gas-phase reaction P(CF3)3 → P(CF3)2 + CF3 | a collision-limit estimate on ωB97M-V//PBE0-D3(BJ) (remark: not checked against measurements) | common logarithm of an upper bound on the high-pressure-limit rate constant in s⁻¹ at 200 °C -12.5 | common logarithm of an upper bound on the high-pressure-limit rate constant in s⁻¹ at 300 °C -6.8 | common logarithm of an upper bound on the high-pressure-limit rate constant in s⁻¹ at 400 °C -2.8
a-InGaZnO4 (cooling rate 270 K/ps), In atom (bonded to 4 O and 1 H; to 6 O without the defect; 1.93 Å from the defect) at interstitial H (charge -1; as H on metal; nearest metals In at 1.9 Å, In at 1.9 Å, Zn at 2.9 Å, Ga at 3.1 Å and Zn at 3.7 Å) | DFT (r2SCAN) (remark: not checked against measurements; a learned potential made the glass; usually not the lowest form at this charge; without the cell's charged background, about 0.2 eV higher per unit of positive charge; with the core hole its sign may differ) | In 1s binding energy shift in the initial-state approximation, relative to the In mean in the pristine film 0.39 eV | ΔEB(In 1s, initial state) with respect to the same site in the defect-free cell 0.20 eV
a-SiO2 slab with 4.1 surface OH per nm², reaction MoF6 → MoF5* + F* at a full inhibitor layer of trimethoxy(propyl)silane (bound by Si(nPr)(OMe)3 + H* → SiC5H13O2* + CH4O; 2.8 per nm²), less one molecule per cell,, at a gas pressure of 10 Pa, in a 1.45 nm² simulation cell | transition-state theory on optB88-vdW//r²SCAN+rVV10 (remark: not checked against measurements; a product has no bond to the surface, and might desorb; an unconfirmed saddle; one patch of a glass that a learned potential made; the product can fall back, so it assumes a further step that takes 1 s; the slab has a lower form; with estimated vibrations) | log10 of the net rate per site in s⁻¹ at 250 °C, ignoring competing reactions -2.3 | log10 of the net rate per site in s⁻¹ at 400 °C, ignoring competing reactions -3.1 | log10 of the net rate per site in s⁻¹ at 550 °C, ignoring competing reactions -5.0
fluorine-passivated β-Ga2O3(010) with 11.6 fluorine atoms per nm², ligand transfer F* + NbCl5 → Cl* + NbFCl4, which hands Cl to a top Ga atom (originally bonded to 3 F and 2 O), in-plane supercell area: 1.37 nm2 | RPBE//r²SCAN+rVV10 (remark: r2SCAN+rVV10 missed its lab check on barriers; a higher saddle may lie on the way; a lower path may exist; the surface is metastable, as it has a lower form) | E(TS) − E(adsorbed state) 0.57 eV | transition state energy with respect to the separated reactants 0.36 eV | backward barrier from the adsorbed product state -0.01 eV